Computed values

Mn4Al7 (I4/mmm) / r2SCAN meta-GGA / ρ_calc: 4.28 g cm⁻³ / ΔE vs. competing phases: 43 meV atom⁻¹ / E_coh: 3.70 eV per atom / DOS at the Fermi level: 0.35 per eV per atom
BaSr3Be4F16 (Pm) / r2SCAN meta-GGA / ρ_calc: 4.10 g cm⁻³ / ΔE vs. competing phases: 13 meV atom⁻¹ / E_coh: 5.45 eV per atom
ScMn6Ge6 (P6/mmm) / r2SCAN meta-GGA / ρ_calc: 7.32 g cm⁻³ / ΔE vs. competing phases: 3 meV atom⁻¹ / E_coh: 3.88 eV per atom / DOS at the Fermi level: 0.23 per eV per atom
spinel MgRh2O4, spin polarization neglected / r2SCAN meta-GGA / ρ_calc: 6.26 g cm⁻³ / E_coh: 4.92 eV per atom
CsTaS3 (P21) / r2SCAN+rVV10 / ρ_calc: 4.91 g cm⁻³ / ΔE vs. competing phases: -42 meV atom⁻¹ / E_coh: 5.04 eV per atom
HfMnSi (Pnma) / SCAN / ρ_calc: 9.43 g cm⁻³ / DOS at the Fermi level: 0.23 per eV per atom
ZrSn3O8 (P21212) / r2SCAN meta-GGA / ρ_calc: 6.60 g cm⁻³ / E_coh: 5.48 eV per atom
Zr2Co3Sn2 (Pn-3m) / r2SCAN meta-GGA / ρ_calc: 8.28 g cm⁻³ / ΔE vs. competing phases: 75 meV atom⁻¹ / E_coh: 4.93 eV per atom / DOS at the Fermi level: 0.45 per eV per atom
TaSiTe (P4/nmm) / r2SCAN meta-GGA / ρ_calc: 8.61 g cm⁻³ / ΔE vs. competing phases: 58 meV atom⁻¹ / E_coh: 5.36 eV per atom / DOS at the Fermi level: 0.38 per eV per atom
Ca7La16ZnSn8O48 (P-1) / HSE06 hybrid DFT / ρ_calc: 6.26 g cm⁻³
Cs3BiS4 (Pnma) / GGA-PBEsol / ρ_calc: 4.42 g cm⁻³ / ΔE vs. competing phases: 39 meV atom⁻¹
SbB3N3Cl3 (P21) / r2SCAN+rVV10 / ρ_calc: 2.63 g cm⁻³ / ΔE vs. competing phases: 31 meV atom⁻¹ / E_coh: 5.23 eV per atom
Cs2Th2As3 (R-3m) / r2SCAN+rVV10 / ρ_calc: 5.70 g cm⁻³ / ΔE vs. competing phases: 6 meV atom⁻¹ / E_coh: 4.48 eV per atom / DOS at the Fermi level: 0.33 per eV per atom
Sc6Pd16Sn7 (Fm-3m) / r2SCAN meta-GGA / ρ_calc: 8.79 g cm⁻³ / ΔE vs. competing phases: 73 meV atom⁻¹ / E_coh: 4.62 eV per atom / DOS at the Fermi level: 0.53 per eV per atom
NiNbO3 (P-1) / r2SCAN+rVV10 / ρ_calc: 6.18 g cm⁻³ / ΔE vs. competing phases: 196 meV atom⁻¹ / E_coh: 6.19 eV per atom
Sc3Ta2S10 (C2/m) / r2SCAN+D4 / ρ_calc: 4.25 g cm⁻³ / DOS at the Fermi level: 0.30 per eV per atom
Ba2ThZrO6 (P21/c) / r2SCAN meta-GGA / ρ_calc: 6.97 g cm⁻³ / ΔE vs. competing phases: 35 meV atom⁻¹ / E_coh: 6.86 eV per atom
ZnGeO3 (C2/c) / r2SCAN meta-GGA / ρ_calc: 5.53 g cm⁻³ / ΔE vs. competing phases: 35 meV atom⁻¹ / E_coh: 4.51 eV per atom
LiGa2Al3Te2Se6 (C2) / r2SCAN+rVV10 / ρ_calc: 4.41 g cm⁻³ / E_coh: 3.71 eV per atom
InHf2S4 (R-3m) / r2SCAN meta-GGA / ρ_calc: 5.67 g cm⁻³ / E_coh: 5.34 eV per atom / DOS at the Fermi level: 0.336 per eV per atom
CuSbSe (Pmn21) / r2SCAN meta-GGA / ρ_calc: 6.84 g cm⁻³ / ΔE vs. competing phases: 59 meV atom⁻¹ / DOS at the Fermi level: 0.33 per eV per atom
Ac2Ti2O7 (Cmc21) / r2SCAN meta-GGA / ρ_calc: 7.51 g cm⁻³ / E_coh: 6.94 eV per atom
CuAu-ordered Ga2SbAs / r2SCAN+rVV10 / ρ_calc: 5.49 g cm⁻³ / ΔE vs. competing phases: 35 meV atom⁻¹ / E_coh: 3.27 eV per atom
α-Ti2Be17 / r2SCAN+rVV10 / ρ_calc: 2.49 g cm⁻³ / E_coh: 4.21 eV per atom / DOS at the Fermi level: 0.189 per eV per atom; vs measured: density 2.46 g/cm³ (rhombohedral, X-ray density)